Simulation summary

Compound; Space group; System; Method; Remark; Result; measured
L11 NiCu; R-3m; (10-10) surface, 5.7 Å film; RPBE; -; total magnetic moment per atom 0.2 μB/atom; -
As2Ga5N2P; Cm; -; PBE; -; cell volume per atom 18 Å3/atom; -
BrCdS2Sb (010); C2/m; d_slab = 7.8 Å; HSE06@PBE; -; calculated Eg 2.7 eV; -
MoO6W; Pm; nanosheet, 1-layer slab; LDA; doubtful; ionization potential 9.0 eV; -
Al5CoNi4 (110); P4/m; d_slab = 18.3 Å; PBE; -; work function Φ 4.3 eV; -
Cd4F3H5; P-43m; -; PBE+D3; doubtful: it includes the strain energy of another functional's geometry; mixing energy relative to CdF2 and CdH2 in the Fm-3m structure -13.72 meV/atom; -
Al5P4As; I-4; (100) surface, 13.1 Å film; PBEsol; -; ionization potential 5.1 eV; -
ScSbSeTe2; R3m; sheet, 3 layers; PBE+D3(BJ); -; "average nearest-neighbor distance 2.873 Å; vertical height h between the lowest and highest atoms 26.59 Å; mean layer spacing 9.829 Å"; -
CdMgO4Zn2 (11-20); P3m1; d_slab = 5.0 Å; PBEsol; -; γ_surf 1.0 J m-2; -
CoRh (10-10); P63/mmc; d_slab = 4.5 Å; WC; -; work function Φ 4.9 eV; -
Ge2N4Si; P21/m; neutral missing Ge atom (site 2 of 2), vs. pure elements, 28 atoms/cell; SevenNet-l3i5 (machine-learned potential); -; E_form 9.0 eV; -
C2KLaO6; Cm; -; PBEsol; without LO-TO splitting; highest Γ-point phonon frequency 1627 cm^-1; -
As2GaIn2Sb (010); Imm2; d_slab = 6.4 Å; HSE06+D3(BJ); -; ionization potential 4.9 eV; -
Ga3InN4 (010); Cm; d_slab = 4.9 Å; PET-OMAD-S+D3(BJ) (machine-learned potential); -; γ_surf 2.0 J m-2; -
GaInS2; P-3m1; -; r²SCAN+D3(BJ); -; calculated Eg^dir 1.441 eV; -
GeTa2Te (010); Imm2; d_slab = 3.6 Å; PBEsol; -; DOS within ~0.2 eV of EF 1.044 states/eV per atom; -
α-cristobalite O2Si (001); P43212; d_slab = 5.3 Å; HSE06; -; calculated Eg 5.0 eV; bulk O2Si (phase not stated): band gap 9.0 eV (300 K)
CoAs2; P21/c; (001) surface, 10.6 Å film; PBE; doubtful: it includes the strain energy of another functional's geometry; γ_surf 1.1 J m-2; -
MoSe2Te2Ti; P-6m2; neutral missing Mo atom, vs. pure elements, 24 atoms/cell; LDA; -; E_form 5.1 eV; -
GaIn2Sb3; P3m1; -; PBE; doubtful; DOS within ~0.4 eV of EF 0.052 states/eV per atom; -
Al5InN6; Cm; -; r2SCAN; -; "a-axis lattice constant 11.66 Å; unit cell dimension b 3.165 Å; lattice parameter c 7.519 Å"; -
SrPbNb2O6; Fm-3m; -; r²SCAN+rVV10; -; ΔHf -2.7 eV per atom; -
CoFeNiPt; Pmmm; Zn-for-Co substitution, Zn doping level: 25%; PBEsol; -; "a-axis lattice constant 3.611 Å; unit cell dimension b 3.642 Å; lattice parameter c 3.671 Å; mean dopant-site bond length (CN = 12) 2.608 Å; ΔV/V (per-atom volumes) 1.361 %"; -
Al2GaN3; P3m1; S-for-N substitution (next to 4 Al), on 1 of 12 sublattice sites; PBEsol; -; "a-axis lattice constant 3.182 Å; lattice parameter c 7.789 Å; mean dopant-site bond length (CN = 4) 2.253 Å; ΔV/V (per-atom volumes) 5.568 %"; -